Computed values

With r²SCAN on r²SCAN+rVV10 geometries, we obtain for an O atom (in C9H22O4V; bonded to C and V; one of 3 alike) of the adsorbed product of the step O-H* + VO(OiPr)3 → O-V(OH)(OiPr)3* on SiO₂(101) (α-cristobalite, single SiOH: 4.9 nm⁻²) (surface coverage 0.61 nm⁻²) (remark: the product may have lower forms) a Bader charge of O (ground state) of -0.99 e, a Bader charge of O (with the core hole, counting its charge) of -0.64 e, an adsorbate's gain of Bader electrons with the core hole (which overstates the charge transfer) of 0.16 and a range of the initial-state O 1s shifts over the like atoms (highest less lowest) of 0.18 eV.
Calculations on the aqueous oxidation of the Si-Si bond of SiH(OH)-SiH2 in the ring SiH(OH)(SiH2)5 (a cluster model of amorphous silicon) by HO2⁻ (with 3 extra water molecules treated explicitly, 1 mol L⁻¹ etchant, oxidation via a multistep mechanism) with PBE0-D3(BJ)/SMD//B3LYP-D4 (remark: this method missed its lab check; the change with temperature is unreliable) yield a log10 of the Eyring rate per bond in s⁻¹ (80 °C, 1 mol/L of etchant) of 6.7.
Calculations on C substituting for Si near the SiO₂/4H-SiC interfaces on the (0001) and (000-1) faces, model 3 (site bonded to 3 C + 1 O, 0.8 Å into 4H-SiC from interface 1 on its Si face (0001) against SiO₂) with r2SCAN meta-GGA (remark: one site in one model; the same calculation in HSE06 missed its lab check) yield a transition level above valence band of 4H-SiC (0/-1) of 1.82 eV.
Calculations on a Cl–Be defect pair (Cl_C–Be_Si) in 4H-SiC (C_h–Si_k site pair, total magnetization 1 μ_B (q = 0) and 0 μ_B (q = -1)) with r2SCAN meta-GGA (remark: depends on the cell's size; such values missed their lab check) yield an emission width at 0 K (hole capture at charge -1) of 0.47 eV.
Calculations on the hydrolysis of the Si-Si bond in SiH(SiH₃)₂-SiH₃ (a cluster model of silicon) in aqueous solution (with 1 more explicit water, in pure H2O, direct path bypassing any adduct) with DLPNO-CCSD(T)/CBS//B3LYP-D4 plus ωB97M-V/SMD solvation (remark: this method missed its lab check) yield a Gibbs energy of the reactant complex relative to the separated reactants (25 °C) of 21.1 kJ/mol and a Gibbs energy of the product complex relative to the separated reactants (25 °C) of -22.2 kJ/mol.
Calculations on the reaction CH3N* → CH3* + N* on Al/Ru-terminated RuAl(110) with harmonic transition-state theory on rev-vdW-DF2 (remark: this method missed its lab check on barriers) yield a log10 of the forward rate constant in s⁻¹ (200 °C) of -2.1, a log10 of the forward rate constant in s⁻¹ (300 °C) of 0.5, a log10 of the forward rate constant in s⁻¹ (400 °C) of 2.4 and a log10 of the backward rate constant in s⁻¹ (300 °C, per site at unit coverages) of 0.1.
Calculations on the splitting of surface-bound SiHCl₃ into adsorbed SiCl₃ and one hydrogen adatom on the silicon-terminated (112) face of tetragonal MoSi₂ precovered with 19.4 molybdenum atoms per square nanometer (1.24 nm² surface supercell) with harmonic transition-state theory on optB88-vdW//rev-vdW-DF2 (remark: the same calculation in rev-vdW-DF2 missed its lab check on clean surfaces' barriers; an adsorbed state may be short-lived; it may split as it lands; the path may rise further; only an estimate, as no saddle converged; may be too fast, as any rise to the separated fragments isn't counted; further bonds break past the saddle) yield a log10 of the forward rate constant in s⁻¹ (200 °C) of 8.9, a log10 of the forward rate constant in s⁻¹ (300 °C) of 9.5 and a log10 of the forward rate constant in s⁻¹ (400 °C) of 9.9.
With HSE06 hybrid DFT, we obtain for Cl on S's site next to N on S's site in 2H-MoS2 (space group P63/mmc) (2H polytype, at the measured lattice, charge -1, Cs symmetry, local vibrational mode: the 2nd highest of 4) a harmonic wavenumber of 578 cm-1.
Calculations on the reaction C2H5* + H* → C2H6(g) (recombinative desorption) at two neighbouring top atoms (N-C2H5 and N-H) on H-terminated InN(0001̄) apart from the reaction site (H coverage of 3/4 monolayer, surface supercell of 1.30 nm²) with HSE06-D3(BJ)//r²SCAN+rVV10 (remark: not checked against measurements; its electronic state is in doubt) yield a reaction energy (to the adsorbed products, before desorption) of 3.78 eV and a desorption energy of the gaseous product of 0.31 eV.
Calculations on Ni dopant on the Ga sublattice at the As-core Lomer dislocation (pure edge) in GaAs (space group F4̄3m) (Burgers vector 1/2⟨110⟩, line along ⟨110⟩, glide plane (001), core structure: 5/7 ring, one defect per 16.0 Å of line) with dielectric-dependent r²SCAN hybrid on r²SCAN geometries (remark: the same calculation in r2SCAN missed its lab check in Si; may be much too strong, as the cell's other dislocations add to the shear; includes the potential of a charged line, which depends on the cell; the crystal between the cell's cores is strongly sheared) yield a binding energy to the dislocation (positive if they attract, charge -1) of 0.79 eV.
Calculations on a Ga atom (bonded to 5 O; to 4 O without the defect; 3.21 Å from the defect) at an O vacancy (charge +2; the missing O was bonded to 2 In and 1 Ga; nearest metals In at 2.3 Å, Ga at 2.3 Å, In at 2.4 Å, Ga at 3.2 Å and In at 3.4 Å) in non-crystalline In-Ga oxide of metal composition In:Ga = 3:1 with r2SCAN meta-GGA (remark: not checked against measurements; a learned potential made the glass; includes a lasting rearrangement of the glass; without the cell's charged background, about 0.2 eV higher per unit of positive charge; with the core hole its sign may differ) yield an initial-state Ga 1s binding-energy shift (relative to its element's mean in the defect-free film) of -0.34 eV and an initial-state Ga 1s binding-energy shift (relative to the same atom without the defect) of -0.29 eV.
With rev-vdW-DF2, we obtain for surface AlH(CH₃)₂ splitting into AlH(CH₃) and CH₃, all adsorbed, on Al/Rh-terminated RhAl(110) precovered with 11.9 F per nm² (1.01 nm² surface supercell) (remark: the layer has a lower arrangement that the search missed; the surface itself rearranges; may include a further rebuilding of the surface) a Al-C distance in the transition state (breaking bond) of 2.52 Å, a magnitude of the transition state's imaginary frequency (rigid slab) of 102 cm-1, a net Bader charge on the adsorbate in the transition state of 1.04 e and a zero-point correction to the forward barrier of -0.02 eV.
Calculations on a single F adatom on the bare W termination of WC(0001) with r²SCAN+rVV10 yield a distance to the nearest W atom (at the easiest hop's saddle) of 2.16 Å, a height above the clean surface's outermost atom (at the easiest hop's saddle) of 1.60 Å, a Bader charge (at the easiest hop's saddle) of -0.75 e and a magnitude of its Hirshfeld spin moment (at the easiest hop's saddle) of 0.00 μB.
With harmonic transition-state theory on optB88-vdW//rev-vdW-DF2, we obtain for the surface reaction HCHO_ads → HCO_ads + H_ads on Ru(0001) with 5.9 × 10¹⁴ cm⁻² of preadsorbed CH₃ (1.02 nm² surface supercell) (remark: the same calculation in rev-vdW-DF2 missed its lab check on clean surfaces' barriers; an adsorbed state may be short-lived) a log10 of the backward rate constant in s⁻¹ (300 °C, per site at unit coverages) of 6.4.
Calculations on a Ga atom (bonded to 5 O at 1.85 to 1.99 Å) (the higher in coupling of 2 such) in non-crystalline Ga-Zn oxide of metal composition Ga:Zn = 5:1 (defect-free, melt-quenched sample 6) with r2SCAN meta-GGA (remark: such values missed their lab check; a learned potential made the glass) yield a quadrupole coupling C_Q of ⁷¹Ga of 8.7 MHz and a field-gradient asymmetry η of 0.62.
With r2SCAN meta-GGA, we obtain for an H interstitial in amorphous In-Ga-Sn-Zn-O with atomic ratio In:Ga:Sn:Zn = 2:1:1:2 (O-In3Sn1 sites, averaged) (remark: a learned potential made the glass; not checked against measurements) an energy relative to the average O site (charge +1) of 0.45 eV.
With RPBE on r²SCAN geometries, we obtain for Si substituting for Ni in amorphous Ni₅₀Zr₅₀ (arithmetic mean over sites) (remark: not checked against measurements; a learned potential made the glass; only 2 sites gave a value; sites were chosen for an easy hop of the host's atom) a binding energy to a neighbouring Ni vacancy (positive if they attract) of 0.05 eV and a barrier to hop into a neighbouring Ni vacancy of 0.70 eV.
With DD-r²SCAN, we obtain for a vacancy of In next to interstitial F in bixbyite In2O3 (space group Ia-3) (on the In site with 6 O neighbours at a mean 2.19 Å, net spin 1 μB at charge -1 and 0 μB at charge -2) (remark: one charge is never the lowest (negative U); the same atoms are lower as another defect; it has rearranged away from the named sites) a mass-weighted displacement ΔQ between the charge states (-1/-2) of 13.57 amu^½ Å and a largest displacement of an atom between the charge states (-1/-2) of 2.18 Å.
Calculations on the reaction of Ga(CH₃)₂F with HF to form Ga(CH₃)F₂ and CH₄ in the gas phase with PW6B95-D3(BJ)//ωB97X-D3(BJ) yield a reaction enthalpy at 298 K of -103.0 kJ/mol.
Calculations on the transition state in the aqueous cleavage of the Ge-H bond of Ge(GeH3)3-H (a cluster model of germanium) by water (helped by H3PO4) (3 further explicit waters, etchant at 1 mol/L, direct path with no adduct; at this point: Ge-O forms, Ge-H breaks and 3 H transfers) with ωB97M-V/SMD//B3LYP-D4 yield a Ge-H Wiberg bond order (bond to the leaving group) of 0.40, an intrinsic atomic orbital charge on the central Ge of 0.21 e, an intrinsic atomic orbital charge on the leaving H of -0.15 e and a Ge-O Wiberg bond order (forming bond) of 0.21.
With r²SCAN-D4//ωB97X-D3(BJ), we obtain for the pre-reaction complex of the gas-phase protolysis Al(C₂H₅)₂(OH) + H₂O → Al(C₂H₅)(OH)₂ + C₂H₆ (total electron spin 0) (remark: not checked against measurements) an enthalpy at 298 K relative to the separated reactants of -75.8 kJ/mol.
Calculations on a C atom (in C2H5Zn; bonded to 3 H and C) of reacted ZnEt2 (split into C2H5ClZn (with Cl from the slab, on Cl) and C2H5 (on Ge)) on Si0.5Ge0.5(100)-(2×1), with one Cl on each dimer atom (coverage 0.82 per nm²) with PBEsol ΔSCF on r²SCAN+rVV10 geometries (remark: its lab check passed, but had no case like this; one random arrangement of the alloy; other products may be lower) yield a core-level C 1s binding energy (from the vacuum level of the adsorbate-free surface, calibrated to one measured line) of 289.92 eV.
With HSE06 ΔSCF on r²SCAN geometries, we obtain for a Sr–C defect pair (Sr_Hf–C_O) in m-HfO₂ (charge +2, on the O site with 3 Hf at 2.04 to 2.14 Å, atom: O with 1 C at 1.30 Å, 2 Hf at 2.17 to 2.41 Å and 1 Sr at 2.36 Å, 1.3 Å from the defect) (remark: such values missed their lab check) a core-level O 1s binding-energy shift (relative to the same site in the perfect crystal) of 3.37 eV and a core-level O 1s binding-energy shift (relative to the mean over O's sites in the perfect crystal) of 3.11 eV.
Calculations on a Ga atom (bonded to 4 O at 1.82 to 1.86 Å) (the lower in coupling of 2 such) in amorphous Ga₂O₃ (defect-free, melt-quenched sample 6) with r2SCAN meta-GGA (remark: such values missed their lab check; a learned potential made the glass) yield a quadrupole coupling C_Q of ⁷¹Ga of -11.7 MHz and a field-gradient asymmetry η of 0.39.
With RPBE//r²SCAN+rVV10, we obtain for the reaction Fe* + 3 CH3OH(g) → Fe vacancy holding 3 H + Fe(OCH3)3(g) at a top Fe atom (originally bonded to 5 O) on pristine α-Fe₂O₃(011̄2) (surface unit cell of 1.35 nm²) (remark: r2SCAN+rVV10 missed its lab check on which materials etch) an overall reaction energy per atom removed of 0.48 eV.
Calculations on an O atom (bonded to 2 Ga and 1 Zn; to 3 Ga and 1 Zn without the defect; 2.84 Å from the defect) at interstitial H (charge -1; as a hydroxyl; nearest metals Ga at 2.3 Å, Zn at 2.5 Å, Zn at 2.8 Å, Ga at 2.9 Å and In at 2.9 Å) in amorphous multicomponent oxide with In, Ga and Zn cations in a mole ratio of 2:3:1 with r2SCAN meta-GGA (remark: such values missed their lab check; a learned potential made the glass; it may ionize in a larger cell; metals trap two of the electrons, and in HSE06 such forms are almost never as stable as charge +1) yield a quadrupole coupling C_Q of ¹⁷O of 3.74 MHz and a field-gradient asymmetry η of 0.53.
With HSE06 hybrid DFT, we obtain for oxygen vacancy near the interface of silicon (001) with HfSiO₄ (interface 2 (lower Si (001) face vs. HfSiO₄), 7.4 Å into a-HfSiO₄, site with bonds to 1 Hf and 1 Si) (remark: one site in one model; a metastable level; this method missed its lab check; includes rebonding) a mass-weighted displacement ΔQ between the charge states (+1/0) of 22.4 amu^½ Å.
With r2SCAN meta-GGA, we obtain for the Σ27 (115)[1-10] symmetric tilt grain boundary in bcc Ta (remark: not checked against measurements; may depend on the cell's size) a work of separation of 4.34 J/m².
With HSE06 hybrid DFT, we obtain for a S–Pt defect pair (S_Si–Pt_Si) in diamond cubic Si (charge 0, spin 1, about C3v symmetry, nucleus: Si with 1 Pt at 2.32 Å and 3 Si at 2.34 to 2.36 Å, 2.32 Å from the atom with the most spin, mean of 3 alike) (remark: the ground state is unsure; sensitive to the k-mesh; rough, as it's sensitive to the k-mesh; the isotropic part lacks core polarization) a principal ²⁹Si hyperfine value (smallest in size) of -56.5 MHz, a principal ²⁹Si hyperfine value (middle in size) of -57.4 MHz and a principal ²⁹Si hyperfine value (largest in size) of -85.6 MHz.
Calculations on a Ga–B defect pair (Ga_Al–B_Al) in wurtzite AlN (charge +1, spin 1/2, about C1 symmetry, nucleus: Al with 4 N at 1.86 to 1.88 Å, 1.88 Å from the atom with the most spin, the higher in isotropic coupling's size of 2 such) with DD-PBE0 on HSE06 geometries (remark: the isotropic part lacks core polarization) yield an isotropic ²⁷Al hyperfine coupling a of -28.1 MHz and an axial ²⁷Al hyperfine coupling b (A∥ = a + 2b) of 1.23 MHz.
With r²SCAN-D4//ωB97X-D3(BJ), we obtain for the gas-phase dissociative electron attachment e⁻ + TeMe(NiPr2) → TeMe⁻ + NiPr2 (remark: not checked against measurements) a thermochemical threshold energy at 0 K of -0.16 eV.
With r²SCAN with half a core hole, we obtain for an O atom (neighbours In at 2.05 Å (which has 4 O), In at 2.08 Å (5 O), In at 2.12 Å (6 O)) in a-InGaZnO₄ at a low density of 4.75 g/cm³ (quenched structure 8, no defects, broadening of 1 eV, energy axis shifted so the ZnO peak matches experiment) (remark: such values missed their lab check; a learned potential made the glass) an onset of the O K-edge absorption (where the cross-section reaches 0.25 Mb) of 530.93 eV, a centroid of the O K-edge absorption (over 528 to 548 eV) of 538.41 eV, a peak energy of the O K-edge absorption (1st of 3 peaks) of 533.5 eV, a peak energy of the O K-edge absorption (2nd of 3 peaks) of 536.5 eV and a peak energy of the O K-edge absorption (3rd of 3 peaks) of 542.4 eV.